At the PBEsol (partly with r2SCAN force constants) + T-matrix and Boltzmann transport level, As_Ga in β-Ga₂O₃ (octahedral Ga site, +2 charge state, free-carrier scattering neglected, defect concentration 1×10²⁰ cm⁻³, directionally averaged) (remark: the same calculation in r2SCAN missed its lab check on dopants that give free carriers) shows a lattice thermal conductivity at 300 K with defect scattering from the mass difference only of 17.0 W/m-K.
At the r²SCAN level, C at the Σ5 symmetric tilt grain boundary with [001] tilt axis and (310) GB plane in bcc W (Γ = 1/0.79 atoms/nm²) (remark: only its sign was checked against measurements) shows a Rice-Wang change in work of separation per solute atom, solute at its most stable site on either fracture surface (negative if embrittling) of -0.53 eV and a ΔW_sep per unit area with the solute on its preferred fracture surface, at the most stable site of -0.11 J/m^2.
According to r2SCAN on HSE06 geometries, B_C in 4H-SiC (P6₃mc, No. 186) (4H polytype, charge 0, spin 1/2, on the quasi-cubic site of C, about C1 symmetry, nucleus: Si with 3 C at 1.87 to 1.90 Å and 1 B at 1.99 Å, 1.99 Å from the atom with the most spin) (remark: the isotropic part lacks core polarization) has a ²⁹Si a_iso of -24.5 MHz and a ²⁹Si dipolar hyperfine coupling T (A∥ = a_iso + 2T) of -16.9 MHz.
According to rev-vdW-DF2, CHCCHCHCC* → CCCHCHCC* + H* on Mo(111) has a C-H bond length in the transition state (breaking bond) of 1.52 Å, a TS imaginary mode frequency with a frozen slab (absolute value) of 1024 cm^-1, a q_Bader(ads) at the TS of -3.05 e and a ΔZPE‡ (forward) of -0.12 eV.
According to r2SCAN with half a core hole, an O atom (neighbours Zn at 1.87 Å (which has 4 O), In at 2.07 Å (6 O), In at 2.18 Å (5 O), In at 2.60 Å (6 O)) in InGaZnO₄ with an amorphous structure (pristine structure from quench run 2, 1 eV line broadening, absolute energy scale set by the measured peak of ZnO) (remark: such values missed their lab check; a learned potential made the glass) has an O K-edge XANES onset energy at σ = 0.25 Mb of 531.64 eV, an intensity-weighted mean energy of the O K-edge absorption (528–548 eV) of 538.69 eV, a 1st peak energy in O K-XANES (of 3 peaks) of 533.4 eV, an energy position of oxygen K-edge XANES peak 2 of 3 of 536.7 eV and an energy of the 3rd of 3 absorption maxima at the oxygen K edge of 539.6 eV.
At the HSE06 on r2SCAN geometries level, an O atom (bonded to 2 In and 2 Zn; 3.26 Å from the defect) at an O vacancy holding one H (charge -1; as H on metal; the missing O was bonded to 2 In and 1 Ga; nearest metals In at 2.0 Å, In at 2.3 Å, Ga at 2.4 Å, Ga at 3.0 Å and Zn at 3.5 Å) in amorphous In-Ga-Zn-O (In:Ga:Zn = 3:1:2) (remark: such values missed their lab check; a learned potential made the glass; metals trap two of the electrons, and in HSE06 such forms are almost never as stable as charge +1) shows a C_Q(¹⁷O) of -3.38 MHz.
According to ωB97M-V//r2SCAN+rVV10, MoOF4 adsorbed on methyl-terminated amorphous SiO₂ with residual OH (2.8 Si-CH₃ and 1.4 OH per nm²), a model of SiOCH (simulation cell cross-section 1.45 nm²) (remark: not checked against measurements; one patch of a glass that a learned potential made; the slab may have a lower form) has a molecular ΔE_ads (negative for binding) of -0.90 eV.
At the RPBE ΔSCF on r2SCAN+rVV10 geometries level, a C atom (in CH3; bonded to 3 H, and to Si of the surface; 1.5 Å above the adsorbate-free surface's top heavy atom) of reacted GaMe3 (split into CH3Ga (on Ni and Si) and 2 × CH3 (on Si)) on bare NiSi(010), in the setting Pnma, whose b is the shortest axis (coverage 0.89 per nm²) (remark: its lab check passed, but had no case like this; the thin slab distorts; the surface is metastable, as it has a lower form; other products may be lower) shows a C 1s binding energy (referenced to the Fermi level, calibrated to one measured line) of 283.74 eV.
According to PBEsol ΔSCF on r2SCAN+rVV10 geometries, a Zn atom (in CH3Zn; bonded to C, and to 3 Ir of the surface) of reacted ZnMe2 (split into CH3Zn (on Ir) and CH3 (on Ir)) on Ir(111), with a quarter layer of O in fcc hollows (2×2) (coverage 0.98 per nm²) (remark: its lab check passed, but had no case like this; its calibration, in a metal, may not carry over; other products may be lower) has a Zn 2p3/2 binding energy (referenced to the Fermi level, calibrated to one measured line) of 1020.91 eV.
According to HSE06 ΔSCF on r2SCAN geometries, an O atom (neighbours Ga at 1.82 Å (which has 4 O), Zn at 1.95 Å (4 O), Zn at 1.99 Å (4 O); 2.77 Å from the defect) at an O vacancy (charge +2; the missing O was bonded to 1 In, 2 Ga and 1 Zn; nearest metals Zn at 2.3 Å, In at 2.6 Å, Ga at 2.8 Å, Ga at 2.9 Å and Ga at 3.1 Å) in amorphous In-Ga-Zn-O (In:Ga:Zn = 1:3:6) (remark: not checked against measurements; a learned potential made the glass; without the cell's charged background, about 0.2 eV higher per unit of positive charge) has an oxygen 1s core-level binding energy minus its mean value in the film without defects of 0.17 eV.
At the PBEsol ΔSCF on r2SCAN+rVV10 geometries level, an F atom (bonded to Si of the surface) of reacted NF3 (split into N2 (with N from the slab, with no bond to the surface), 2 × F (on Si) and HF (with H from the slab, with no bond to the surface)) on amorphous Si₃N₄ (NH₂: 4.3 nm⁻², NH: 4.3 nm⁻²) (coverage 0.86 × 10¹⁴ cm⁻²) (remark: not checked against measurements; one small patch, and a learned potential made the glass; the surface is metastable, as it has a lower form; other products may be lower) shows a ΔE_B(F 1s) relative to N-bonded F in NF₃ gas of -4.83 eV.
At the transition-state theory on optB88-vdW//r2SCAN+rVV10 level, MoF6 adsorbed on a-Ta₂O₅ slab with 4.7 surface OH per nm² (1.27 nm² supercell, gas pressure 10 Pa) (remark: not checked against measurements; includes a surface proton's move; one patch of a glass that a learned potential made; the slab has a lower form) shows a common logarithm of the fraction of sites occupied by the intact molecule at equilibrium at 250 °C, disregarding reactions of -0.5.
At the r2SCAN+rVV10 level, Al on Zn(0001) in pseudomorphic registry (2-layer film) shows an E_vac − E_F of 4.08 eV, a closest film–substrate contact to Zn, first film layer of 2.92 Å and an unsigned Hirshfeld spin moment per atom in the outermost layer of 0.00 Bohr magnetons.
According to LAK on r2SCAN geometries, an In atom (bonded to 5 O; 3.51 Å from the defect) at an O vacancy holding one H (charge -1; as H on metal; the missing O was bonded to 1 In and 3 Ga; nearest metals Ga at 1.5 Å, Ga at 2.1 Å, Ga at 2.1 Å, In at 2.3 Å and In at 3.5 Å) in amorphous In-Ga-O with In:Ga = 1:5 (remark: such values missed their lab check, which had only other elements; a learned potential made the glass; metals trap two of the electrons, and in HSE06 such forms are almost never as stable as charge +1) has a C_Q(¹¹⁵In) of -148 MHz.
At the rev-vdW-DF2 level, BH* dissociation to B* and H* on the Ru(101̄5) surface (remark: this method missed its lab check) shows an E_a from the adsorbed reactant of 0.17 eV.
According to r2SCAN + T-matrix and Boltzmann transport, a vanadium substitutional on Al in 2H-AlN (neutral defect with 2 unpaired electrons, concentration 1 × 10²⁰ cm⁻³) (remark: this method missed its lab check; leaves out scattering by the defect's spin or reorientation) has a mean phonon-defect scattering rate τ⁻¹ at a frequency of 2 THz of 0.36 ns⁻¹, a mean phonon-defect scattering rate τ⁻¹ at a frequency of 3 THz of 2.9 ns⁻¹, a mean phonon-defect scattering rate τ⁻¹ at a frequency of 4 THz of 31 ns⁻¹, a mean phonon-defect scattering rate τ⁻¹ at a frequency of 6 THz of 140 ns⁻¹, a mean phonon-defect scattering rate τ⁻¹ at a frequency of 8 THz of 66 ns⁻¹ and a mean phonon-defect scattering rate τ⁻¹ at a frequency of 12 THz of 49 ns⁻¹.